Simulation summary

With rev-vdW-DF2, we obtain for an adsorbed layer of NO on Si-terminated CoSi2(111) (1.12 nm² cell) (remark: not checked against measurements; at best metastable in rev-vdW-DF2; a forced packing, past saturation) a mean adsorption energy per adsorbate (negative if bound) (12.6 per nm²) of -1.21 eV.